r2SCAN+rVV10 predicts that cubic Ca3CdTe4 (P-43m) has a density of 3.73 g/cm³, an energy above competing phases of 275 meV/atom and a cohesive energy of 3.55 eV/atom.
r2SCAN predicts that monoclinic Cu2B2SeS3 (C2) has a volume of 15 Å³/atom.
r2SCAN+U predicts that Cu11V6O26 (P-1) (gap: HSE06, wavelength: 589, thickness: 500) has a calculated Kane energy of the transition across the least direct gap of 0.01 eV.
r2SCAN with the gap of HSE06, with independent particles predicts that chalcopyrite-type ZnSiP2 has a film's extinction coefficient k at 193 nm of 2.77 and a film's refractive index n at 193 nm of 2.20.
r2SCAN gives Cd4ZnTe5 (I-4) a formation energy of -0.6 eV/atom.
r2SCAN+rVV10 predicts that monoclinic Zr4AsTe5 (C2/m) has a density of 6.57 g/cm³, an energy above competing phases of 23 meV/atom, a cohesive energy of 5.06 eV/atom and a states at Fermi level of 0.37 per eV per atom.
r2SCANh gives triclinic Bi24B2O39 (P1) a calculated least direct gap of 3.55 eV, a calculated band gap with spin-orbit coupling of 3.15 eV, a density of 8.99 g/cm³ and an energy above competing phases of 35 meV/atom.
r2SCAN gives the cubic RbIr4Sb12(310) surface (Im-3) a surface energy of 0.9 J/m2.